| Formula | Symmetry | Case | Method | Remark | Result |
|---|---|---|---|---|---|
| orthorhombic silicon diarsenide | - | 2D sheet, 2L | PBEsol+D3 | - | ionisation energy 5.17 eV |
| CuAsSe2 | - | (100) film, about 8 Å thick (on the ordered crystal's own axes), with Sb for the outermost As | DFT (r2SCAN) | - | E_vac − E_CBM 4.30 eV |
| Al8Hf2Ir | P4/mmm | neutral O_i, 33-atom cell, μ_i = μ_i(pure element) | N12 | doubtful: it includes the strain energy of another functional's geometry | formation enthalpy -2.97 eV |
| Ca3Cu7Zn2 | R-3m | - | DFT (PBEsol) | - | bulk modulus B_0 83 GPa |
| NpAs2 | P4/nmm | neutral Np vacancy, 24-atom cell | DFT (PBEsol) | - | N(E) within ~0.4 eV of E_F 1.828 states/eV per atom; spin polarization P close to the Fermi level 66.93 %; largest atomic spin magnetic moment 2.709 Bohr magnetons |
| In2Al2P3As | Fmm2 | neutral Al-on-In antisite, 32-atom cell, from the pure elements | DFT (PBEsol) | - | formation enthalpy -0.65 eV |
| S2SiSnTe2 | P21 | - | HSE06+D3(BJ) | - | threshold energy for strong absorption (10 per micrometer) 2.466 eV; reflectance at 589 nm 24.42 %; RI at 589 nm 2.954; extinction coefficient κ (λ = 589 nm) 0.005; RI at 193 nm 2.219; extinction coefficient κ (λ = 193 nm) 1.639 |
| CoNiSi2V2 | R-3m | (11-20) facet, d_slab = 7.6 Å | PET-OMat-S (machine-learned potential) | - | surface energy 1.90 J/m² |
| CaFe2BiO6 | R3 | - | DFT (PBEsol) | doubtful | spin polarization P close to the Fermi level -55.04 % |
| Ag2Si4Y3 | C2/m | - | DFT (r2SCAN) | - | separation of the closest pair of atoms 2.348 Å |
| Cr4SnSe8 | R-3m | neutral Se vacancy (site 1 of 2), 26-atom cell, from the pure elements | DFT (r2SCAN) | doubtful: it includes the strain energy of another functional's geometry | formation enthalpy 1.16 eV |
| Li2Se3Sn2 | P-1 | - | DFT (r2SCAN) | - | unit cell dimension a 4.294 Å; cell length b 6.738 Å; lattice parameter c 7.098 Å |
| GaGe3Si32 | Fmm2 | - | DFT (r2SCAN) | - | unit cell dimension a 9.416 Å; cell length b 11.63 Å; lattice parameter c 28.30 Å |
| Ba2Ag3GaAl4 | P-4m2 | - | PBEsol+SOC | - | N(E) within ~0.4 eV of E_F 0.571 states/eV per atom |
| SrCu4Ga4 | I4/m | (100) surface, 8.3 Å film | DFT (r2SCAN) | - | workfunction 4.16 eV |
| InLa2Pd4Zn3 | P-4m2 | neutral La_Pd (site 1 of 3), 30-atom cell, μ_i = μ_i(pure element) | hybrid DFT (HSE06) | doubtful: it includes the strain energy of another functional's geometry | formation enthalpy 2.44 eV |
| AuLa | Pnma | (001) facet, d_slab = 11.8 Å | r2SCAN+D3(BJ)-ATM | doubtful: it includes the strain energy of another functional's geometry | surface energy 1.20 J/m² |
| PtSeTe | P3m1 | (11-20) surface, 7.9 Å film | DFT (PBEsol) | - | N(E) within ~0.2 eV of E_F 0.667 states/eV per atom |
| GeRhSi2Sr | I4mm | - | DFT (r2SCAN) | - | unit cell dimension a 4.284 Å; lattice parameter c 10.22 Å |
| CaCu2GeS4 | I-42m | (100) facet, d_slab = 11.6 Å | r2SCAN+rVV10 | - | E_vac − E_CBM 3.56 eV |
| Cd2Cs2KMg2RbSb4 | Fmm2 | - | MACE-MPA-0 (machine-learned potential) | - | bulk modulus B_0 19 GPa |
| As6Ga6InSb | Cm | neutral As_Ga (site 6 of 6), 42-atom cell, μ_i = μ_i(pure element) | PET-OMat-S (machine-learned potential) | - | formation enthalpy 1.56 eV |
| BiO4Sc | Cmmm | - | DD-r2SCANH | doubtful | theoretical widest band gap in the vicinity of the Fermi level 2.238 eV |
| Ba2CuZn | P63/mmc | (10-10) facet, d_slab = 3.9 Å | PET-OMat-S (machine-learned potential) | - | surface energy 0.49 J/m² |